DFT results

At the r2SCAN+rVV10 level, a film of orthorhombic Cu$_2$CdGeS$_4$(110) on tetragonal AgAlSe$_2$(103) shows a separation work of 0.38 J/m^2, a shortest film–substrate distance of 2.36 Å and an interface dipole of -0.59 eV.
According to r2SCAN+rVV10, a film of L12 ScRh$_3$(110) on rhombohedral CaPdF$_6$(01$\bar{1}$2) (remark: this method failed a lab check: work of separation) has a separation work of 4.62 J/m^2.
According to r2SCAN+rVV10, a film of tetragonal Ti$_5$Si$_4$(001) on tetragonal Rb$_2$HgO$_2$(001) (remark: this method failed a lab check: work of separation) has a separation work of 2.25 J/m^2.
At the r2SCAN+rVV10 level, a film of cubic ZnGa$_2$O$_4$(110) on half-Heusler NbFeSb(110) shows a separation work of 2.29 J/m^2, a shortest film–substrate distance of 1.91 Å and an interface dipole of 0.78 eV.
According to r2SCAN+rVV10, Ni(001)/MgO(001) (remark: this method failed a lab check: a work of adhesion's change between two substrates) has an ideal work of separation (W$_{sep}$) of 1.06 J/m^2, a work of adhesion (capped at twice the metal surface energy) of 1.06 J/m^2 and an equilibrium wetting angle θ$_{eq}$ of 130 °. Measurements on Ni on MgO find a work of adhesion of 0.788 J/m² (liquid metal, sessile drop).
According to r2SCAN+rVV10, a film of hexagonal MoTe$_2$(0001) on rhombohedral YI$_3$(0001) has a separation work of 0.21 J/m^2, a shortest film–substrate distance of 3.94 Å and an interface dipole of 0.08 eV.
According to r2SCAN+rVV10, a film of cubic ZnSe(110) on tetragonal AgAlS$_2$(101) has a separation work of 0.41 J/m^2, a shortest film–substrate distance of 2.27 Å and an interface dipole of -0.42 eV.
At the r2SCAN+rVV10 level, a film of cubic LaCd(110) on zinc-blende BeTe(110) (remark: this method failed a lab check: work of separation) shows a separation work of 1.19 J/m^2.